DFT results

HISS predicts that KScS$_2$ in P$\bar{3}$m1 has a conduction-band effective mass of 0.73 m₀.
r2SCAN meta-GGA predicts that Sr$_2$InO$_3$Cl in P4/nmm has a conduction-band effective mass of 0.37 m₀.
GGA-PBEsol gives Cu2CrGaO4 in C2/m a conduction-band effective mass of 0.63 m₀.
DFT-LDA gives ZrSiN$_2$O in Cc a conduction-band effective mass of 2.28 m₀.